First-principles data

| Compound | Space group | Method | Crystal density [g/cm3] | Energy above the convex hull of competing phases [meV per atom] | Cohesive energy [eV per atom] | measured |
|---|---|---|---|---|---|---|
| AlO₂H | I4/m | DFT (r2SCAN) | 2.83 | 70 | 5.33 | AlO2H (orthorhombic): density = 3.44 g/cm³ |